Calculated properties

Calculations on a 5-layer stack of BN in Ab Ca Bc Cb Bc stacking (sites lettered from the bottom, anions in capitals) with rev-vdW-DF2 with spin-orbit coupling (remark: not checked against measurements) yield a change in average atomic-site electrostatic potential from layer 1 to layer 2 (numbered from the bottom up) of -108.2 mV, a change in average atomic-site electrostatic potential from layer 2 to layer 3 (numbered from the bottom up) of -137.0 mV, a change in average atomic-site electrostatic potential from layer 3 to layer 4 (numbered from the bottom up) of -3.7 mV and a change in average atomic-site electrostatic potential from layer 4 to layer 5 (numbered from the bottom up) of -28.6 mV. Calculations on a 4-monolayer-thick WS2 nanosheet in an AbA-BcB-AbA-BaB arrangement (registry given bottom first, anions in caps) with rev-vdW-DF2 (remark: not checked against measurements) yield a change in average atomic-site electrostatic potential from layer 1 to layer 2 (numbered from the bottom up) of -51.4 mV, a change in average atomic-site electrostatic potential from layer 2 to layer 3 (numbered from the bottom up) of 59.8 mV and a change in average atomic-site electrostatic potential from layer 3 to layer 4 (numbered from the bottom up) of -8.3 mV. With rev-vdW-DF2, we obtain for a 5-layer stack of MoS2 in AbA CaC AbA BaB AbA stacking (registry given bottom first, anions in caps) (remark: not checked against measurements) a change in average atomic-site electrostatic potential from layer 1 to layer 2 (numbered from the bottom up) of 70.3 mV, a change in average atomic-site electrostatic potential from layer 2 to layer 3 (numbered from the bottom up) of -62.1 mV, a change in average atomic-site electrostatic potential from layer 3 to layer 4 (numbered from the bottom up) of -1.6 mV and a change in average atomic-site electrostatic potential from layer 4 to layer 5 (numbered from the bottom up) of -8.7 mV. With rev-vdW-DF2, we obtain for a 3-layer stack of GaS in AbbA BaaB AbbA stacking (registry given bottom first, anions in caps) (remark: not checked against measurements) a change in average atomic-site electrostatic potential from layer 1 to layer 2 (numbered from the bottom up) of 7.7 mV and a change in average atomic-site electrostatic potential from layer 2 to layer 3 (numbered from the bottom up) of -7.7 mV. With LDA, we obtain for a 3-layer stack of MoSi2N4 in AbBcBbA BcCaCcB CaAbAaC stacking (registry given bottom first, anions in caps) (remark: not checked against measurements) a change in average atomic-site electrostatic potential from layer 1 to layer 2 (numbered from the bottom up) of 136.9 mV and a change in average atomic-site electrostatic potential from layer 2 to layer 3 (numbered from the bottom up) of 131.9 mV. With HSE06 on r²SCAN+rVV10 geometries, we obtain for few-layer WSe2 (N = 5, stacking order AbA BcB AbA BcB AbA) (registry given bottom first, anions in caps) (remark: not checked against measurements) a change in average atomic-site electrostatic potential from layer 1 to layer 2 (numbered from the bottom up) of -36.0 mV, a change in average atomic-site electrostatic potential from layer 2 to layer 3 (numbered from the bottom up) of 44.2 mV, a change in average atomic-site electrostatic potential from layer 3 to layer 4 (numbered from the bottom up) of -44.2 mV and a change in average atomic-site electrostatic potential from layer 4 to layer 5 (numbered from the bottom up) of 36.0 mV. Calculations on a 3-layer stack of GaSe in AbbA BccB AbbA stacking (sites lettered from the bottom, anions in capitals) with LDA (remark: not checked against measurements) yield a change in average atomic-site electrostatic potential from layer 1 to layer 2 (numbered from the bottom up) of -23.9 mV and a change in average atomic-site electrostatic potential from layer 2 to layer 3 (numbered from the bottom up) of 23.9 mV. Calculations on a 4-layer stack of H-MoTe2 in AbA CaC AcA CbC stacking (registry given bottom first, anions in caps) with r²SCAN+rVV10 (remark: not checked against measurements) yield a change in average atomic-site electrostatic potential from layer 1 to layer 2 (numbered from the bottom up) of 56.1 mV, an areal density of electrons transferred upward from layer 1 to layer 2 of -1.66 ×10¹² cm⁻², a change in average atomic-site electrostatic potential from layer 2 to layer 3 (numbered from the bottom up) of 0.0 mV, an areal density of electrons transferred upward from layer 2 to layer 3 of 0.00 ×10¹² cm⁻², a change in average atomic-site electrostatic potential from layer 3 to layer 4 (numbered from the bottom up) of -56.1 mV and an areal density of electrons transferred upward from layer 3 to layer 4 of 1.66 ×10¹² cm⁻². Calculations on a 3-layer stack of WSi2N4 in AbBcBbA BaAcAaB AbBcBbA stacking (registry given bottom first, anions in caps) with HSE06 on r²SCAN+rVV10 geometries (remark: not checked against measurements) yield a change in average atomic-site electrostatic potential from layer 1 to layer 2 (numbered from the bottom up) of 5.9 mV and a change in average atomic-site electrostatic potential from layer 2 to layer 3 (numbered from the bottom up) of -5.9 mV. Calculations on AbA-BcB-AbA-BcB-stacked 4-layer MoSe2 (registry given bottom first, anions in caps) with LDA (remark: not checked against measurements) yield a change in average atomic-site electrostatic potential from layer 1 to layer 2 (numbered from the bottom up) of -49.7 mV, a change in average atomic-site electrostatic potential from layer 2 to layer 3 (numbered from the bottom up) of 61.7 mV and a change in average atomic-site electrostatic potential from layer 3 to layer 4 (numbered from the bottom up) of -78.3 mV. With optB86b-vdW, we obtain for a stack of α-In2Se3 (fourfold side down), α-In2Se3 (fourfold side down) and α-In2Se3 (fourfold side up) (bottom to top) in AbBcA CbBaC AcBbA stacking (registry given bottom first, anions in caps) (remark: not checked against measurements; rough, as the gap is nearly or fully closed) a change in average atomic-site electrostatic potential from layer 1 to layer 2 (numbered from the bottom up) of -819.1 mV and a change in average atomic-site electrostatic potential from layer 2 to layer 3 (numbered from the bottom up) of 82.5 mV. Calculations on a stack of α-In2Se3-type Ga2Se3 (fourfold side down), α-In2Se3-type Ga2Se3 (fourfold side up) and α-In2Se3-type Ga2Se3 (fourfold side up) (bottom to top) in AbBcA BaCcB CbAaC stacking (sites lettered from the bottom, anions in capitals) with r²SCAN+rVV10 (remark: not checked against measurements) yield a change in average atomic-site electrostatic potential from layer 1 to layer 2 (numbered from the bottom up) of 34.8 mV, an areal density of electrons transferred upward from layer 1 to layer 2 of -0.82 ×10¹² cm⁻², a change in average atomic-site electrostatic potential from layer 2 to layer 3 (numbered from the bottom up) of 1204.9 mV and an areal density of electrons transferred upward from layer 2 to layer 3 of 2.02 ×10¹² cm⁻². Calculations on a 4-layer stack of InSe in AbbA BaaB AbbA BaaB stacking (registry given bottom first, anions in caps) with r²SCAN+rVV10 (remark: not checked against measurements) yield a change in average atomic-site electrostatic potential from layer 1 to layer 2 (numbered from the bottom up) of 13.2 mV, an areal density of electrons transferred upward from layer 1 to layer 2 of -0.11 ×10¹² cm⁻², a change in average atomic-site electrostatic potential from layer 2 to layer 3 (numbered from the bottom up) of 0.0 mV, an areal density of electrons transferred upward from layer 2 to layer 3 of 0.00 ×10¹² cm⁻², a change in average atomic-site electrostatic potential from layer 3 to layer 4 (numbered from the bottom up) of -13.3 mV and an areal density of electrons transferred upward from layer 3 to layer 4 of 0.11 ×10¹² cm⁻².